Calculated properties

At the evGW0@r²SCAN level, MgHg3Te4 (P-43m) shows a calculated band gap of 0.7 eV.